With harmonic transition-state theory on RPBE//rev-vdW-DF2, we obtain for the reaction N2H4* → 2 NH2* on Ir(111) precovered with 1.9 hfac per nm² (1.61 nm² cell, hfac: hexafluoroacetylacetonate) (remark: the layer rearranges into a higher form than its reference, and a lower one may exist; the barrier may be too low, as DFT didn't follow the whole path) a log10 of the backward rate constant in s⁻¹ (300 °C, per site at unit coverages) of 7.1.
Calculations on the reaction C2H2* → CHC* + H* on Al-terminated D023-ZrAl3(110) with r2SCAN+rVV10//rev-vdW-DF2 (remark: the same calculation in rev-vdW-DF2 missed its lab check) yield an activation barrier from the adsorbed reactant of 1.89 eV and an energy of the transition state relative to the gas-phase reactant of -0.89 eV.
With HSE06 ΔSCF on r2SCAN+rVV10 geometries, we obtain for a C atom (bonded to 3 H and C; 2.6 Å above the adsorbate-free surface's top heavy atom) of intact adsorbed Zr(NEtMe)4 on OH-terminated amorphous Al2O3 (7.2 OH nm⁻²) (adsorbate coverage of 0.45 per nm²) (remark: not checked against measurements; one small patch, and a learned potential made the glass; the surface is metastable, as it has a lower form; at best metastable, as a reacted form is lower; a bond of the surface opens) a core-level C 1s binding-energy shift (relative to C bonded to 3 H and C in gaseous Zr(NEtMe)4) of -0.38 eV.
With r2SCAN on HSE06 geometries, we obtain for ruthenium at the titanium position (RuTi) in tetragonal SrTiO3 in #140 (charge 0, spin 1, about C1 symmetry, nucleus: O with 1 Ti at 1.92 Å, 1 Ru at 1.99 Å and 2 Sr at 2.66 Å, 1.99 Å from the atom with the most spin) (remark: some of the distortion may be the host's own; in a test radical the isotropic part was over 25% off the all-electron value) an isotropic ¹⁷O hyperfine coupling a of -2.22 MHz and an axial ¹⁷O hyperfine coupling b (A∥ = a + 2b) of -3.41 MHz.
With r2SCAN+rVV10, we obtain for a stack of two identically oriented MoSi2N4 monolayers in the AbBcBbA BcCaCcB arrangement (anion sites in capitals, lowest plane first, at a biaxial strain of -4%) (remark: not checked against measurements) an interlayer spacing between the facing atomic planes of 2.994 Å, an electrostatic potential step (vacuum above minus below) of 81.5 mV, an interlayer shear mode of rigid layers of 16.3 cm-1, an interlayer breathing mode of rigid layers of 33.2 cm-1, a mean electrostatic potential at the upper layer's atoms minus the lower's of 79.1 mV and an electron transfer from the lower layer to the upper of -1.59 ×10¹² cm⁻².
With PBEsol on HSE06 geometries, we obtain for the gallium–copper complex (Ga_Si–Cu_i) in quartz (SiO2) in #154 (charge -1, spin 1/2, about C1 symmetry, nucleus: O with 2 Si at 1.60 to 1.72 Å and 1 Cu at 2.29 Å, 2.29 Å from the atom with the most spin) (remark: this charge is never the stable one) an isotropic ¹⁷O hyperfine coupling a of -171 MHz, an axial ¹⁷O hyperfine coupling b (A∥ = a + 2b) of -20.7 MHz, a quadrupole coupling eQVzz/h of ¹⁷O of -4.42 MHz and a net spin on the atom (in its Voronoi cell) of 0.145 electrons.
Calculations on the band of the bend of SiH bonded to three Si (4 modes per cell) at the reacting site after the step Br* + H* → HBr(g) (at two bonded surface atoms (Ge-Br and Ge-H)) on H/Si(110) (H-capped everywhere but the reacting site) (computational cell 1.3 nm² in area) with r2SCAN+rVV10 (remark: not checked against measurements; the product may have lower forms) yield an infrared intensity (per cell, field normal to the surface) of 1.8 km/mol.
Calculations on vanadium at the gallium position in ordered Ga0.75Al0.25P in #215 (alloy with an ordered atomic arrangement) with r2SCAN yield a Bader charge of the V atom (defect charge +1) of 1.38 e, a Bader charge of the V atom (defect charge 0) of 1.32 e and a Bader charge of the V atom (defect charge -1) of 1.19 e.